Calculated properties

When L12 Mn3Ge (Pm-3m) (+1.2% uniaxial strain along [001]) is calculated with HSE (remark: doubtful), the strain energy is 0.591 meV atom⁻¹ and the uniaxial stress (tension positive) is 0.964 GPa.
We ran GGA-PBEsol on monoclinic Ag₂CO₃ (+1.5% (010) biaxial strain, out-of-plane dimension fixed) and found that its strain energy is 2.380 meV atom⁻¹ and its avg. in-plane stress (+ = tension) is 1.937 GPa.
When BaSn2O3 (C2/c) (+0.75% shear strain between [001] and [010]) is calculated with r²SCAN, the strain energy is 0.070 meV atom⁻¹ and the τ is 0.139 GPa.
When wurtzite BP (P6₃mc) (-3.6% uniaxial deformation along [0001], cell otherwise fixed) is calculated with r²SCAN, the strain energy is 24.31 meV atom⁻¹ and the uniaxial stress (tension positive) is -19.22 GPa.
We ran PET-OMat-S (machine-learned potential) on Mg₂Zn₂SeTe₃ (P-4m2) (+0.75% shear deformation between [100] and [001]) and found that its strain energy is 0.118 meV atom⁻¹ and its τ is 0.164 GPa.
We ran PET-OMat-S (machine-learned potential) on ordered Hg₀.₂Zn₀.₈Te (I-4m2) (+1.2% shear deformation between [100] and [001]) and found that its strain energy is 0.364 meV atom⁻¹ and its τ is 0.315 GPa.
When WMo₂S₂Se₄ (Cm) (uniaxially strained by -1.2% along [010]) is calculated with rVV10, the strain energy is 1.567 meV atom⁻¹ and the uniaxial stress (tension positive) is -2.076 GPa.
When CdI2-type SiS2 (P-3m1) (+3.6% shear strain between [11-20] and [0001]) is calculated with r2SCAN+rVV10, the strain energy is 0.718 meV atom⁻¹ and the τ is 0.347 GPa.
We ran r²SCAN on CsTiO₆Cl (P312) (-1.2% (0001) biaxial strain) and found that its strain energy is 3.529 meV atom⁻¹ and its avg. in-plane stress (+ = tension) is -3.100 GPa.
When cubic BAs (F-43m) (+1.8% shear deformation between [110] and [001]) is calculated with PET-OMat-S+D3(BJ) (machine-learned potential), the strain energy is 1.902 meV atom⁻¹ and the τ is 2.545 GPa.
When TiPtCu4 (F-43m) (+3% shear strain between [110] and [001]) is calculated with EAM (force field), the strain energy is 2.723 meV atom⁻¹ and the τ is 2.275 GPa.
When GaIn₄P₂As₃ (Imm2) (+2% (001) biaxial strain) is calculated with SevenNet-l3i5+D3(BJ) (machine-learned potential), the strain energy is 5.631 meV atom⁻¹ and the avg. in-plane stress (+ = tension) is 1.681 GPa.
When SrCO₃ (R3m) (+1.5% uniaxial deformation along [0001], cell otherwise fixed) is calculated with SevenNet-0 (machine-learned potential), the strain energy is 0.452 meV atom⁻¹ and the uniaxial stress (tension positive) is 0.714 GPa.
When NbAs₂ (C2/m) (+3% (100) biaxial strain, out-of-plane dimension fixed) is calculated with GGA-PBEsol, the strain energy is 28.87 meV atom⁻¹ and the avg. in-plane stress (+ = tension) is 8.096 GPa.
We ran r²SCAN on chalcopyrite ZnSnP₂ (+3% uniaxial deformation along [110], cell otherwise fixed) and found that its strain energy is 8.418 meV atom⁻¹ and its uniaxial stress (tension positive) is 3.863 GPa.
We ran r2SCAN+D3(BJ) on AlBiSe (P21/m) (+1.2% uniaxial strain along [010]) and found that its strain energy is 0.848 meV atom⁻¹ and its uniaxial stress (tension positive) is 0.763 GPa.